DFT results

According to optB88-vdW, Ca2LaIn9 in I4/mmm (remark: doubtful: it includes the strain energy of another functional's geometry) has a heat of formation of -0.37 eV atom⁻¹.
At the GGA-PBEsol level, V2WSi6 in C222 shows a compression modulus of 203 GPa.
According to r²SCAN, Ti4W5 in I4/mmm (uniaxial strain ε = +2.4% along [100]) has a calculated energy band gap of 0.00 eV.
At the MEAM (force field) level, TiNi4Al5 in P4/mmm (remark: doubtful: it relaxed to a cell whose proportions differ from the given one's by over 8%; without LO-TO splitting) shows a highest optical phonon frequency at Γ of 431 cm⁻¹.